| crystal | case | functional | remark | mean electron affinity χ of the two faces, referenced to the bulk conduction band minimum [eV] |
|---|---|---|---|---|
| freestanding anatase-phase (I41/amd) TiO2 nanosheet with (112) faces and 6 cation layers | per face and per 29 Å² cell: 1 O exchanged, each for 2 Cl | HSE06 on r²SCAN+rVV10 geometries | not checked against measurements; the k-mesh can miss a band edge | 5.94 |